| Compound | Symmetry | System | Theory | Remark | Result |
|---|---|---|---|---|---|
| HfZrGe2O8 | P422 | - | DFT-r2SCAN | doubtful | orientationally averaged effective hole mass (harmonic average) 2.095 m0 |
| rhombohedral InSc2GaO6 | No. 146 | - | DFT (LDA) | doubtful | orientationally averaged effective hole mass (harmonic average) 2.083 m0 |
| Sc2TaNbO8 | C222 | - | mBJ | doubtful | orientationally averaged effective hole mass (harmonic average) 2.268 m0 |
| monoclinic Al5Ga3Te3Se3S2 | No. 6 | - | r2SCAN+D3(BJ) | - | orientationally averaged effective hole mass (harmonic average) 0.316 m0; alloy formation enthalpy from the Pm parent compounds Ga8Te3Se3S2 and Al8Te3Se3S2 -21.75 meV per atom |
| triclinic ZnCd3Se4O12 | No. 2 | - | DFT-PBEsol | doubtful | orientationally averaged effective hole mass (harmonic average) 3.023 m0 |
| Ca4Bi2S | Fmmm | - | DFT-PBEsol | - | orientationally averaged effective hole mass (harmonic average) 0.160 m0 |
| monoclinic CdMg2Zn2Te5 | No. 6 | - | PBE+D3 | - | orientationally averaged effective hole mass (harmonic average) 0.302 m0 |
| Sr2OsH6 | Fm-3m | - | PW91 | doubtful | orientationally averaged effective hole mass (harmonic average) 5.086 m0 |
| monoclinic AlGa3N4 | No. 8 | - | DFT-r2SCAN | - | orientationally averaged effective hole mass (harmonic average) 0.559 m0 |
| tetragonal Ca2TiGeN4 | No. 82 | - | TPSS | - | orientationally averaged effective hole mass (harmonic average) 2.012 m0 |
| monoclinic ZnSiO3 | No. 12 | - | DFT-PBEsol | doubtful | orientationally averaged effective hole mass (harmonic average) 1.160 m0 |
| α-GeSe | Pnma | sheet, 3 layers | GLLB-SC | doubtful | orientationally averaged effective hole mass (harmonic average) 0.254 m0 |
| NaCuCo2O4 | P-1 | - | revPBE | doubtful | orientationally averaged effective hole mass (harmonic average) 3.187 m0 |
| beta-GaS | No. 194 | 2D sheet, 2-layer | PBE+D3(BJ) | - | orientationally averaged effective hole mass (harmonic average) 4.325 m0 |
| monoclinic Sn4Se5S3 | No. 8 | 2D sheet, 2-layer | PBE+D3(BJ) | - | orientationally averaged effective hole mass (harmonic average) 0.407 m0 |
| cubic Y4CaCdSe8 | No. 216 | - | DFT-r2SCAN | - | orientationally averaged effective hole mass (harmonic average) 0.571 m0 |